Calculated properties

1. Hf₃NbN₄ (space group No. 187): DFT (LDA) density of states within about 0.2 eV of the Fermi level 0.343 states/eV per atom